Zr3C2N (P-3m1), (10-13) surface
functional: r2SCAN meta-GGA
E_surf: 2.00 J m⁻²

alpha-FeSi2, (110) surface plane
functional: r2SCAN meta-GGA
E_surf: 1.77 J m⁻²

Pd5Ag2Bi (I4/mmm), (101) surface
functional: r2SCAN meta-GGA
E_surf: 1.30 J m⁻²

ordered Ga0.5Al0.5N (Pna21, no. 33), (010) surface plane
functional: r2SCAN meta-GGA
E_surf: 2.24 J m⁻²